Simulation summary

Q: What does an optimally tuned hybrid (PBE-based, with a spin-orbit correction) give for orthorhombic Ba3Ti2O7 (space group Fmm2)?
A: The calculated difference between the minimum direct gap and the fundamental gap with the optimally tuned hybrid functional is 0.12 eV.

Task: estimate the r2SCAN result for CdMnS2 (space group P3m1).
Answer: K0 60 GPa